Calculated properties

crystal  system  theory  remark  result
reaction CO2* → CO* + O* on Si-terminated CoSi2(111) precovered with 3.6 CO per nm²  in-plane cell area 1.12 nm²  r²SCAN+rVV10//rev-vdW-DF2  the same calculation in rev-vdW-DF2 missed its lab check on clean surfaces' barriers  forward barrier E<sub>a</sub>,fwd, referenced to the adsorbed reactant 0.98 eV; activation energy of the reverse reaction from the separately adsorbed products 0.33 eV; change in transition-state energy from the clean surface, with both energies relative to the gas -0.21 eV
Ga substituting for Zr at the 180° domain wall on (010) in ferroelectric orthorhombic (Pca2_1) ZrO<sub>2</sub>  Pbca-like wall, tetragonal mode reversed, polar layers in registry, charge state -1, defect at (0, 0, 0) in the nonpolar parent cell, one defect per 54 Å² of wall  HSE06 on r²SCAN+rVV10 geometries  not checked against measurements; uncorrected for its images' field, which can attract the wall  E<sub>b</sub> to the domain wall (positive if attractive) 0.002 eV; absolute value of the defect energy difference between the two domains 0.002 eV